Calculated properties

1. Ti2GaGe3 (Amm2), (010) surface, 10.9 Å film: r2SCAN+SOC (remark: doubtful: it includes the strain energy of another functional's geometry) γ_surf 1.8 J m-2
2. Al5 Ni2 Ru1 Ti2 (P4/mmm), (110) surface, slab thickness = 4.1 Å: r2SCAN average nearest-neighbor distance ⟨dNN⟩ 2.520 Å, film thickness (nucleus to nucleus) 2.200 Å, minimum distance between any two atoms 2.415 Å